With r²SCAN, we obtain for a (0001)-oriented surface of Pb2BiTe4 (lead bismuth telluride) (R-3m) an E_surf of 0.10 J/m^2.